formula, space group, case, method, remark, result
low-density a-InGaZnO₄ model with ρ = 5.24 g·cm⁻³, -, "Zn atom (bonded to 3 O; to 4 O without the defect; 3.86 Å from the defect) at interstitial H (charge -1; as a hydroxyl; nearest metals Ga at 2.4 Å, Zn at 2.5 Å, Zn at 2.5 Å, In at 2.6 Å and In at 3.1 Å)", HSE06 on r2SCAN geometries, "such values missed their lab check; a learned potential made the glass; metals trap two of the electrons, and in HSE06 such forms are almost never as stable as charge +1; includes a lasting rearrangement of the glass", zinc-67 quadrupolar coupling C_Q -16.4 MHz
amorphous indium gallium zinc oxide with an atomic ratio of In:Ga:Zn = 2:1:1, -, "H atom (neighbours Zn at 1.65 Å (which has 3 O), In at 2.04 Å (5 O); nearest O at 2.78 and 2.94 Å) at an O vacancy holding one H (charge +1; as H on metal; the missing O was bonded to 1 In, 1 Ga and 1 Zn; nearest metals Zn at 1.7 Å, In at 2.1 Å, Ga at 2.5 Å, Ga at 3.0 Å and Zn at 3.6 Å)", r²SCAN, "such values missed their lab check, which had only other elements; a learned potential made the glass; includes a lasting rearrangement of the glass", ²H quadrupole coupling constant C_Q 0.057 MHz; η (EFG) 0.29
gas-phase silylation MoCp(CO)2(NO) + SiH4 → Mo(SiH3)(CO)2(NO) + CpH, -, -, PW6B95-D3(BJ)//ωB97X-D3(BJ), not checked against measurements; the saddle lies below the separated products, "enthalpy of activation at 298 K (singlet pathway, from separated reactants) 226.5 kJ/mol"
monoclinic HfO2, P21/c, "N on O's site, charge +2, spin 1/2, on the O site with 3 Hf at a mean 2.08 Å, about C1 symmetry, nucleus: Hf with 7 O at 2.03 to 2.26 Å, 3.09 Å from the atom with the most spin", DD-PBE0 on HSE06 geometries, the isotropic part lacks core polarization, isotropic component of the ¹⁷⁷Hf hyperfine tensor 24.9 MHz; dipolar ¹⁷⁷Hf hyperfine coupling constant T (A∥ = a_iso + 2T) 2.65 MHz
"W replacing Ga, with added F, close to the interface of the a-SiO₂/a-InGaZnO₄ heterostructure, model no. 2", -, "d_int = 2.5 Å (in a-InGaZnO₄, from interface #1)", HISS, one site in one model; includes a wider rearrangement of the stack; not checked against measurements, "energy change on passivation, atoms exchanged with F₂ molecules, Fermi level at midgap of amorphous InGaZnO₄ (negative if exothermic) -2.51 eV; E_reaction (passivation by HF, −1/2 H₂) at EF = E_midgap of a-InGaZnO₄, negative for exothermic 0.53 eV"
perovskite (SrTiO₃)_4 containing 1 substitutional Zr at Ti positions, -, "(001)-oriented film under -2% biaxial strain, space group P4, pseudocubic setting with a ≤ b", LDA, "the same calculation in r2SCAN+rVV10 missed its lab check; for one orientation of the dopants; the cell is polar, so this may be a frozen ferroelectric's response; r2SCAN+rVV10 missed a lab check of how strain shifts anatase's soft mode; omits the quantum motion that keeps real SrTiO3 non-polar", soft-mode frequency along the a axis 128 cm-1; soft TO mode frequency for E ∥ b 128 cm-1; ω_soft (E ∥ c) 181 cm-1; fraction of the a-axis ionic permittivity due to the soft mode 0.52; Δε_soft/ε_ion along b 0.52; fractional soft-mode contribution to ε_ion along c 0.27
the reaction CH2C(C)C(CH2)CH2* + O* → CH2C(C)C(CH)CH2* + OH* on Ru(10-15), -, -, rev-vdW-DF2, -, length of the breaking C-H bond in the transition state 1.50 Å; d(H–O) at the transition state for the incipient bond 1.26 Å; TS imaginary mode frequency with a frozen slab (absolute value) 1596 cm-1; total net Bader charge of the adsorbed species in the TS geometry -1.72 e; ZPE difference between transition state and initial state -0.17 eV
ion-pair production in the gas phase (e + TeOF₂ → TeOF⁺ + F⁻ + e), -, -, ωB97M-V//ωB97X-D3(BJ), not checked against measurements, thermochemical onset at 0 K 10.19 eV
Mg at the Σ5 (310)[001] symmetric tilt grain boundary in bcc Mo, -, "on Mo sites, solute coverage 3.19 atoms/nm²", PBEsol + Landauer transport, the same calculation in r2SCAN missed its lab check on pure metals' clean boundaries; may not be converged, solute-induced increase in specific grain boundary resistance 0.335 fΩ m²; Sharvin-corrected specific resistance 0.973 fΩ m²; mean electron reflection probability 55.2 %; conductance per area from the Landauer formula 0.5673 ×10¹⁵ S/m²
reaction Mo((CH3)3CN)2(N(CH3)2)(NH3)* → Mo((CH3)3CN)2(N(CH3)2)(NH2)* + H* on Mo/N-terminated β-Mo2N(001), -, -, rev-vdW-DF2, this method puts whole depositions too far uphill; the program warned about an electronic state, "energy change of the surface reaction, each species adsorbed on its own -1.46 eV"
dissociative ionization of gas-phase ReOCl₃ by electron impact to give ReOCl₂⁺ + Cl + 2e⁻, -, -, B2GP-PLYP-D3(BJ)//ωB97X-D3(BJ), not checked against measurements; a ground state's spin is unsure, thermochemical onset at 0 K 12.21 eV
adsorbate-free Si(001)-(2×1) strained biaxially by −1.5% in the surface plane, -, "reaction SiHCl3(g) → SiHCl2* + Cl* (dissociative adsorption; the two halves go to the two atoms of one dimer) at whichever two nearby dimer atoms give the lowest path (bare Si and bare Si), 2.29 nm² slab cell", transition-state theory on r2SCAN+rVV10, this method missed its lab check on barriers, "lg(k/s⁻¹), adsorbed state → TS, at 800 °C 11.0; lg(k/s⁻¹), adsorbed state → TS, at 1000 °C 11.1"
gas-phase reaction Sc(Me-amd)3 → Sc(Me-amd)2 + Me-amd, -, "Me-amd: N,N'-dimethylacetamidinate", a collision-limit estimate on PBE0-D3(BJ) with Lindemann falloff, not checked against measurements, "log10 of an upper bound on the rate constant in s⁻¹ at 300 °C, in 100 Pa of N₂ -20.2"
bare RuAl(110) surface, -, "surface Ru atom (bonded to 6 Al and 4 Ru, and to 2 C of the adsorbate; 0.2 Å above the adsorbate-free surface's top heavy atom; one of 2 alike) beside intact adsorbed CpH, 1.00 nm⁻² coverage", r2SCAN ΔSCF on r2SCAN+rVV10 geometries, "its lab check passed, but had no case like this; its calibration, in a metal, may not carry over", "Ru 3d5/2 BE (vs. EF, one-point calibration to experiment) 278.96 eV"
bare AlN(10-10), -, "band of the Si-N stretch of N bonded to three Al and Si (mixed with the skeletal bend at Al bonded to four N; one mode per cell) at the reacting site after the step SiMe3(NMe2) → SiMe3* + NMe2*, lateral cell size 0.9 nm²", PBEsol, the product may have lower forms, ⟨d⟩ of the stretching bonds 1.788 Å
Al(CH3)2 adsorbed on Al-terminated θ-CuAl2(001) precovered with 2.2 acac per nm², -, "1.83 nm² cell, acac: acetylacetonate", rev-vdW-DF2, the surface itself rearranges; the layer has a lower arrangement that the search missed, "total net Bader charge summed over the adsorbate atoms 0.60 e; work function change upon adsorption, ΔΦ -0.31 eV; largest harmonic frequency of the adsorbed species 2998 cm-1"
gas-phase dissociative ionization e⁻ + Mo(EtCp)(CO)(NO) → Mo(EtCp)(CO) + NO⁺ + 2 e⁻, -, -, r2SCAN-D4//ωB97X-D3(BJ), not checked against measurements, thermochemical onset at 0 K 13.33 eV
gaseous GaF2(C2H5), -, -, rev-vdW-DF2//r2SCAN+rVV10, only r2SCAN+rVV10 has a lab check's verdict, "energy of dimerization per dimer, negative for a bound dimer -1.57 eV"
"1,3-dimethylimidazol-2-ylidene adsorbed on bare TiN(100)", -, "not dissociated, surface concentration 0.86E14 cm-2", vdW-DF2, the same calculation in r2SCAN+rVV10 missed its lab check, adsorption energy (negative if bound) -1.19 eV
titanium diboride (TiB₂), P6/mmm, "O bound to the Ti vacancy, relative to the defect-free crystal, O adjacent to 2 B, H₂O as O source and H₂ as by-product, pure Ti as reservoir for the removed Ti", r2SCAN+rVV10 on rescaled r2SCAN geometries, not checked against measurements, heat of solution without zero-point correction 8.14 eV; zero-point-corrected dissolution energy (zero-point term from r²SCAN) 7.93 eV
amorphous Ga-Zn oxide (Ga:Zn = 5:1), -, "Ga atom (neighbours O at 1.88, 1.88, 1.90 and 2.28 Å; H at 1.61 Å; nearest metal Ga at 2.97 Å; 1.61 Å from the defect) at an O vacancy holding one H (charge +1; as H on metal; the missing O was bonded to 3 Ga; nearest metals Ga at 1.8 Å, Ga at 2.2 Å, Ga at 2.4 Å, Ga at 3.3 Å and Ga at 3.5 Å)", HSE06 on r2SCAN geometries, such values missed their lab check; a learned potential made the glass, nuclear quadrupole coupling constant C_Q of ⁷¹Ga -12.9 MHz; η (EFG) 0.53
β-trisilicon tetranitride, -, "interstitial H adjacent to P substituting for Si, global-minimum configuration found for each charge state", DD-r2SCAN, the pair may not be bound; not checked against measurements, "lowest principal elastic dipole moment at charge +2 and EF = Ev (positive sign: defect expands the lattice) -4.2 eV; middle eigenvalue of the elastic dipole tensor, charge state +2, EF at the valence band maximum (positive for lattice expansion) -0.6 eV; most positive principal value of the elastic dipole tensor for charge state +2, Fermi level pinned at the VBM (positive for an expansive defect) 1.2 eV"
"methylated amorphous SiO2 (a model of SiOCH), with 2.8 Si-CH3 and 1.4 OH per nm²", -, "inhibitor layer of methoxytrimethylsilane (bound by SiMe3(OMe) + H* → SiC3H9* + CH4O), 1.45 nm² cell", r2SCAN+rVV10, this method missed its lab check on layers' densities and losses; another form might fill its gaps; one patch of a glass that a learned potential made; the slab may have a lower form; this layer may not form, incremental reaction energy per molecule from 0 to 0.7 molecules per nm² -0.44 eV; incremental reaction energy per molecule from 0.7 to 1.4 molecules per nm² 0.79 eV
electron-impact ion-pair formation from gas-phase Au(PH₃) giving PH₃⁺ + Au⁻, -, -, PBE0-D3(BJ)//ωB97X-D3(BJ), not checked against measurements, thermochemical onset at 0 K 8.59 eV
gaseous NbI⁻, -, "sextet, anion of: niobium monoiodide", ωB97M-V//ωB97X-D3(BJ), a ground state's spin is unsure, Eel(quartet) − Eel(sextet) 0.13 eV
gas-phase reaction Ca(Me-amd)2 + H2O → Ca(OH)(Me-amd) + HMe-amd, -, "Me-amd: N,N'-dimethylacetamidinato", ωB97M-V//PBE0-D3(BJ), not checked against measurements, "heat of reaction at 298 K (ΔH, negative if exothermic) 34.1 kJ/mol; reaction Gibbs energy, ΔrG, at T = 298 K and p = 1 bar 22 kJ/mol; reaction Gibbs energy, ΔrG, at T = 500 K and p = 1 bar 12 kJ/mol; reaction Gibbs energy, ΔrG, at T = 700 K and p = 1 bar 2 kJ/mol"
4H-carborundum, P6₃mc, "C self-interstitial adjacent to P substituting for Si, 4H polytype, charge +1, spin 1, on the hexagonal site of Si, about Cs symmetry, nucleus: C with 4 Si at 1.85 to 1.89 Å, 2.73 Å from the atom with the most spin, mean of 2 alike", HSE06, -, principal ¹³C hyperfine coupling constant of smallest magnitude 13.5 MHz; intermediate-magnitude principal value of the ¹³C hyperfine tensor 13.6 MHz; principal ¹³C hyperfine coupling constant of largest magnitude 19.5 MHz; part of the ¹³C hyperfine constant a_iso due to core-electron spin polarization -1.46 MHz
H-free a-SiO_xC_y with 9 at.% C (cell composition Si₄₂C₁₀O₆₄), -, "reaction Si-O + HCl → Si-Cl + H-O of one molecule with one Si-O bond, single typical site: bond length 1.67 Å, Si under attack with 3 O and 1 C neighbors, departing O with 2 Si neighbors and a bond angle of 131°", rev-vdW-DF2 on r2SCAN+rVV10 geometries, the same calculation in r2SCAN+rVV10 missed its lab check on reaction energies; the glass is a bond-switching model, "reaction energy ΔE referenced to the isolated molecule and the bare glass, negative if favorable 0.84 eV"
substitutional Ga at the Ru site 0.2 Å below the Ru/Si-terminated (110) surface of CsCl-type RuSi, -, -, BEEF-vdW on rescaled rev-vdW-DF2 geometries, the same calculation in rev-vdW-DF2 missed its lab check on pure metals, "substitution energy of Ga for Ru (Ga referenced to gas-phase GaH₃ minus 3/2 H₂, Ru to solid Ru) -0.13 eV; ΔE_seg (this site minus the equivalent site at 4.2 Å depth) -2.07 eV"
"vacancy-compensated Co-doped Pca2₁ HfO₂, Co on 6.25% of cation sites and vacancies on 3.12% of O sites", -, "zero external stress, one special quasi-random Hf₃₀Co₂O₆₂ cell, domain-wall-free switching with interchange of the spacer and polar layers", r2SCAN+rVV10, -, anion switching displacement relative to the cations (mean) 0.530 Å; average dynamical charge per anion along the switching path -1.95 e
CH₃N(C)CH₂CH₂NCH₃* → CH₃N(C)CH₂CH₂NCH₂* + H* on Al/Ni-terminated NiAl(110), -, -, optB88-vdW//rev-vdW-DF2, the same calculation in rev-vdW-DF2 missed its lab check, activation energy from the adsorbed reactant 0.95 eV
amorphous In-Ga-Zn oxide (In:Ga:Zn = 1:3:6), -, "O atom (bonded to 2 In, 1 Ga and 1 Zn at 1.87 to 2.19 Å), defect-free, quenched sample 3", LAK on r2SCAN geometries, such values missed their lab check; a learned potential made the glass, ¹⁷O QCC (C_Q) -3.94 MHz